4H-SiC, magnesium replacing silicon complexed with antisite silicon on the carbon sublattice, 4H polytype, charge +3, spin 1/2, on the quasi-cubic site of C and the quasi-cubic site of Si, about Cs symmetry, nucleus: Si with 3 C at 1.86 to 1.89 Å, 3.25 Å from the atom with the most spin by r²SCAN on HSE06 geometries (remark: the isotropic part lacks core polarization) -> ²⁹Si isotropic hf coupling (Axx + Ayy + Azz)/3 35.8 MHz, anisotropic part b of the silicon-29 hyperfine interaction (where A∥ = a + 2b) 6.95 MHz
Si-I, substitutional tin impurity complexed with an interstitial nickel atom, charge +1, spin 1/2, about Cs symmetry, nucleus: Si with 4 Si at 2.34 to 2.47 Å and 1 Ni at 2.37 Å, 2.37 Å from the atom with the most spin, mean of 2 alike by DFT-HSE06 (remark: sensitive to the k-mesh; the isotropic part lacks core polarization) -> ²⁹Si isotropic hf coupling (Axx + Ayy + Azz)/3 8.22 MHz, anisotropic part b of the silicon-29 hyperfine interaction (where A∥ = a + 2b) -3.09 MHz
sinoite (Si₂N₂O), nickel replacing silicon, charge -1, spin 3/2, about C1 symmetry, nucleus: Si with 1 O at 1.63 Å and 3 N at 1.68 to 1.73 Å, 3.0 Å from the atom with the most spin by DD-PBE0 on HSE06 geometries (remark: the isotropic part lacks core polarization) -> ²⁹Si isotropic hf coupling (Axx + Ayy + Azz)/3 1.51 MHz, anisotropic part b of the silicon-29 hyperfine interaction (where A∥ = a + 2b) -0.41 MHz
beta-Si3N4 (P63/m), C on Si's site next to Ge on Si's site, charge -1, spin 1/2, about C1 symmetry, nucleus: Si with 4 N at 1.72 to 1.75 Å, 2.75 Å from the atom with the most spin by r²SCAN on HSE06 geometries (remark: the isotropic part lacks core polarization) -> ²⁹Si isotropic hf coupling (Axx + Ayy + Azz)/3 -44.4 MHz, anisotropic part b of the silicon-29 hyperfine interaction (where A∥ = a + 2b) -2.14 MHz
α-quartz SiO₂, magnesium replacing silicon complexed with an interstitial lithium atom, charge 0, spin 1/2, about C1 symmetry, nucleus: Si with 4 O at 1.60 to 1.63 Å, 3.73 Å from the atom with the most spin by PBEsol on HSE06 geometries (remark: the isotropic part lacks core polarization) -> ²⁹Si isotropic hf coupling (Axx + Ayy + Azz)/3 3.33 MHz, anisotropic part b of the silicon-29 hyperfine interaction (where A∥ = a + 2b) -0.31 MHz
zircon-type HfSiO₄, titanium replacing hafnium complexed with a hafnium monovacancy, charge -1, spin 1/2, about C1 symmetry, nucleus: Si with 4 O at 1.63 Å, 3.41 Å from the atom with the most spin by r²SCAN on HSE06 geometries (remark: this charge is never the stable one; the isotropic part lacks core polarization) -> ²⁹Si isotropic hf coupling (Axx + Ayy + Azz)/3 1.77 MHz, anisotropic part b of the silicon-29 hyperfine interaction (where A∥ = a + 2b) -0.36 MHz
zinc-blende SiGe (F-43m), interstitial Mn, an ordered alloy, charge +2, spin 5/2, about Td symmetry, nucleus: Si with 4 Ge at 2.40 Å, 4.63 Å from the atom with the most spin, mean of 12 alike by PBEsol on HSE06 geometries (remark: the isotropic part lacks core polarization) -> ²⁹Si isotropic hf coupling (Axx + Ayy + Azz)/3 -1.69 MHz, anisotropic part b of the silicon-29 hyperfine interaction (where A∥ = a + 2b) -0.24 MHz